Compound  Symmetry  Case  Method  Remark  Highest-frequency Γ mode without LO–TO splitting [cm^-1]
Ge1 N1  Pnnm  -  DFT-PBEsol  without LO-TO splitting  841
Be1 O4 Zn3  I$\bar{4}$2m  under 5 GPa pressure  DFT (r2SCAN)  without LO-TO splitting  710